First-principles data

Calculations on magnesium aluminum oxide spinel [Fd-3m, #227] with PBE0 yield a formation enthalpy of -3.1 eV/atom. In experiments on it, the formation enthalpy is -553 kcal/mol (spinel, 298 K).
Calculations on tetragonal PbTiO3 [P4mm] with DFT-r2SCAN yield a calculated density of 7.60 g/cm³, an energy relative to the most stable decomposition products of -28 meV/atom and a cohesive energy per atom of 5.73 eV/atom. In the lab, it shows a density of 7.94 g/cm³.
Calculations on Ba2SnTe3 [C2/c, #15] (without spin polarization) with HSEsol yield a formation enthalpy of -1.4 eV/atom.
Calculations on Na4(AsO4)(OH) [Pnma, #62] (atoms: as cut) with G0W0@r2SCAN yield a one-shot GW band gap of 7.41 eV.
Calculations on La3Zn4Si4 [Immm, #71] with r2SCAN+rVV10 yield an atomic volume of 20 Å³/atom.
With DFT-r2SCAN, we obtain for Y16Hf15SiO56 [R-3m, #166] a net magnetization of 0.0 μ_B/atom.
With DFT-r2SCAN, we obtain for Hf4CN [I41md, #109] a formation enthalpy of -1.1 eV/atom.
Calculations on Mg7Ge(CO3)8 [R-3, #148] (without spin polarization) with r2SCAN+U yield a formation enthalpy of -2.2 eV/atom.
Calculations on Tl2SrO2 [R-3m, #166] with r2SCAN+rVV10 yield a net magnetization of 0.0 μ_B/atom.
With DFT-r2SCAN, we obtain for Hf7TiO16 [P1, #1] a shear modulus G of 102 GPa and an elastic modulus of 252 GPa.
With DFT-r2SCAN, we obtain for a neutral nitrogen-site vacancy (VN) in Zr8O2N3 [R-3m, #166] a vacancy-induced Δμ_tot of 0.00 Bohr magnetons.
With DFT-r2SCAN, we obtain for Ru2B3(11-22) surface [P63/mmc, #194] a surface energy σ of 3.0 J m-2.
Calculations on wurtzite AlN [P63mc] with DFT-r2SCAN yield a calculated minimum vertical gap between the valence and conduction bands of 4.88 eV. In the lab, AlN (P63mc) shows a band gap of 6.1 eV (wurtzite, 0 K).
With DFT-r2SCAN, we obtain for MnNi3Ge2(10-14) surface [P63/mmc, #194] a work function of 4.6 eV.
With DFT-r2SCAN, we obtain for chalcopyrite copper aluminum sulfide [I-42d, #122] an optical dielectric constant calculated with r2SCAN of 6.00.
With r2SCAN+rVV10, we obtain for NaMo3Te3(31-40) surface [P63/m, #176] (remark: perhaps lowered by a distortion) a surface energy σ of 0.3 J m-2.